We ran RPBE on Si substituting for Ti at the metastable form of the coincidence interface of C54 TiSi2(001) with N-terminated wurtzite AlN(000-1) (one antisite atom per 0.79 nm², matched at 4:9 surface cells, rotated by 0.1°, AlN strained by 2.5% and 1.9%, with a the shortest axis and c the longest) (remark: the same calculation in r2SCAN missed its lab check; an idealized interface, with no sites tried inside the AlN; the clean interface may be only metastable; the conductor would break within itself first) and found that its work-of-separation change per antisite atom, Rice–Wang, TiSi2 fracture surface (embrittling if negative) is -0.32 eV. When the reaction [C2H3O2]* + HfI4 → I* + [C2H3O2]HfI3 at a full inhibitor layer of acetic acid (bound by AcOH + OH* → C2H3O2* + H2O; 3.4 per nm²), less one molecule per cell, on amorphous SiO2 with 4.1 OH per 100 Å² of surface (1.45 nm² surface unit cell) is calculated with rev-vdW-DF2//r2SCAN+rVV10 (remark: not checked against measurements; one patch of a glass that a learned potential made; the slab has a lower form), the TS energy relative to separated reactants is 0.50 eV, the transition-state energy relative to the adsorbed state is 1.61 eV and the reaction energy to the fully separated products, referenced to the separated reactants is 0.25 eV. We ran r²SCAN on amorphous Al2O3 sandwiched between TaN(001) electrodes, with extra oxygen at an areal density of 4.8 atoms/nm² (at interface 2) (remark: one small model of the interface) and found that its n_Ta-O (areal density of electrode-to-oxide bonds) is 10.3 per nm² and its average Ta-O bond length at the electrode/oxide interface, from electrode to oxide is 1.95 Å. We ran HSE06 on Hf2Si (I4/mcm) (r2SCAN-relaxed structure) and found that its a-axis ρ₀λ figure of merit in the constant-mean-free-path approximation is 34.8 ×10⁻¹⁶ Ω m², its ρ₀λ product along c (constant mean free path approximation) is 12.3 ×10⁻¹⁶ Ω m² and its ρ_0λ from the directionally averaged conductivity in the constant-mean-free-path approximation is 21.6 ×10⁻¹⁶ Ω m².